DFT results

crystal; space group; system; measured; functional; remark; result
Rb2SrCaBr6; P21/c; -; -; SevenNet-0 (machine-learned potential); -; ΔEf -2.09 eV per atom
Sn2Te3S; Cm; -; -; rev-vdW-DF2; -; density of states N(E) averaged over approximately EF ± 0.4 eV 0.531 states/eV per atom
CuAu-I-type MnPd; -; -; MnPd (CuAuI type, P4/mmm): ordered moment 4.4 μB (for Mn, 298 K, neutron diffraction); DFT-PBE; -; largest local magnetic moment (spin contribution) 3.799 μB
Si3C2Ge; P63mc; -; -; DFT-PBE; -; density of states N(E) averaged over approximately EF ± 0.4 eV 0.230 states/eV per atom
Pt2SiGe3; Cm; in the unit cell of Sn2SiGe3; -; DFT-PBEsol; -; density of states N(E) averaged over approximately EF ± 0.2 eV 0.540 states/eV per atom
6H-carborundum; -; +4.5% (0001) biaxial strain; unstrained SiC (6H, P63mc): hole mass 1 m_e (single overall value); WC; -; hole effective mass (harmonic mean over directions) 0.515 m₀
GeSiO4; P2/c; +1% (001) biaxial strain; -; DFT-PBE; -; "maximum first-shell bond length around germanium 2.002 angstrom; lattice strain perpendicular to the (001) planes -0.584 %"
Sc2GeSiO7; Cm; +0.8% biaxial strain in the (001) plane; -; DFT-PBEsol; -; "maximum first-shell bond length around silicon 1.659 angstrom; lattice strain perpendicular to the (001) planes -0.825 %"
GeSSe; -; atomically thin sheet, biaxially strained in plane by +3%; -; DFT-HSE06; -; theoretical VBM–CBM gap 1.00 eV
Ba2NbSnO6; P4/mmm; +0.75% (001) biaxial strain; -; DFT-PBE; -; "density of states N(E) averaged over approximately EF ± 0.2 eV 0.112 states/eV per atom; E(ε) − E(0) 1.320 meV per atom; direction-averaged in-plane stress σip (positive for tension) 2.083 GPa"
TiRuO4; P-421m; uniaxially strained by +1% along [001]; -; SevenNet-0 (machine-learned potential); -; lowest optical-branch frequency at the BZ center (negative for an imaginary mode) 102.6 cm-1
AlGaN2; P-6m2; -; -; PBE+D3(BJ); doubtful; unit-cell edge length c 6.987 angstrom
LiLa3In4; I4mm; -; -; SevenNet-0 (machine-learned potential); -; "Voigt–Reuss–Hill shear modulus 9.48 GPa; VRH Young's modulus 26.45 GPa; stiffness matrix element C11 55.98 GPa; stiffness matrix element C12 35.90 GPa; stiffness matrix element C13 36.46 GPa; stiffness matrix element C33 48.87 GPa"
Mg7FeRh3Cu3; P63/mmc; -; -; DFT-PBE; -; V/N 16.7 Å³/atom
rhombohedral lanthanum aluminium oxide; -; uniaxial ε_[0001] = +3%, ε⊥ = 0; -; vdW-DF; -; "E(ε) − E(0) 11.06 meV per atom; uniaxial stress (tension positive) 10.10 GPa"
SnGe3SeTe3; Cm; -; -; SevenNet-0 (machine-learned potential); -; ΔEf -0.19 eV per atom